{"compound": "[In(C₂H₄NO₂)₃] (solvent: water)", "system": "distorted octahedral, singlet, ligand bound by 3 amine N and 3 carboxyl O; ligand, in any protonation state: glycinate", "method": "ωB97M-V/SMD//B3LYP-D4 with no outer waters", "lowest Wiberg bond order from In to the ligand's carboxyl O": 0.35, "highest Wiberg bond order from In to the ligand's carboxyl O": 0.36, "lowest Wiberg bond order from In to the ligand's amine N": 0.34, "highest Wiberg bond order from In to the ligand's amine N": 0.35}